First-principles data

[DFT-HSE06] Al8 Fe9 In4 (P1), biaxial ε∥ = +2.25%, (100) plane: computed band gap Eg = 0.00 eV
[rVV10] C11H20P2O3 (P1): computed band gap Eg = 3.08 eV